| Crystal | Symmetry | System | Theory | BSE binding energy of the lowest singlet exciton [eV] | E(first bright exciton) − E(S1) [meV] | Energy of the first non-dark singlet exciton relative to the lowest singlet [meV] | Total oscillator strength per unit volume of the lowest-energy bright exciton [per nm³] | First bright exciton's oscillator strength in its most strongly absorbed polarisation [per nm³] | Singlet–triplet energy gap ΔEST [meV] |
|---|---|---|---|---|---|---|---|---|---|
| K2Ge2O5 | Cc | gap: G0W0 | the Bethe-Salpeter equation (on r²SCAN's bands) | 0.999 | 0.000 | 0.000 | 0.19 | 0.6 | 189.2 |